DFT results

Compound; Space group; Case; Method; Calculated band gap [eV]
Ca2Zn2S3Se; P3m1; (11-20) surface, 4.2 Å film; LDA; 2.61
Al2CS; R3m; -; LDA; 0.78